Simulation summary

1. a-InGaZnO₄ at a low density of 5.53 g/cm³, In atom (bonded to 5 O; 3.34 Å from the defect) at interstitial H (charge -1; as H on metal; nearest metals In at 1.9 Å, In at 2.3 Å, Ga at 3.2 Å, In at 3.2 Å and In at 3.3 Å): r2SCAN (remark: not checked against measurements; a learned potential made the glass; usually not the lowest form at this charge; without the cell's charged background, about 0.2 eV higher per unit of positive charge; with the core hole its sign may differ) In 1s binding energy shift in the initial-state approximation, relative to the In mean in the pristine film -0.04 eV, initial-state In 1s core-level shift (CLS) from the same atom's binding energy in the pristine structure -0.05 eV